DFT results

* GaF₃(011̄2) slab with one more GaF₃ unit, reaction Ga* + 3 F* + 3 Zn(C2H5)2(g) → Ga(C2H5)3(g) + 3 ZnF(C2H5)(g) at the added Ga atom (originally bonded to 6 F), 2.01 nm² cell: r²SCAN+rVV10 (remark: this method missed its lab check on which materials etch) total reaction energy per atom removed 2.25 eV